DFT results

crystal & space group & case & functional & e²qQ/h of ²⁷Al [MHz] & site spin magnetisation (Voronoi-cell integration) [electrons] \\
\hline
wurtzite aluminum nitride & - & Tc-on-Al substitution (Tc_Al), charge +1, spin 1/2, about Cs symmetry, nucleus: Al with 4 N at 1.86 to 1.95 Å, 2.93 Å from the atom with the most spin & r2SCAN on HSE06 geometries & 7.96 & 0.011 \\
α-alumina & R-3c & Ga-Y pair (Ga_Al–Y_Al), charge +1, spin 1/2, about C1 symmetry, nucleus: Al with 6 O at 1.84 to 1.98 Å, 1.87 Å from the atom with the most spin & PBEsol on HSE06 geometries & -2.78 & -0.004 \\